Computed values

- MnTi2O4 (P4_1, #76), double counting: following, kelvin: 600: PBEsol+DMFT at 600 K magnetic-ion share of the DOS at whichever edge of that gap has the smaller share 0.0 %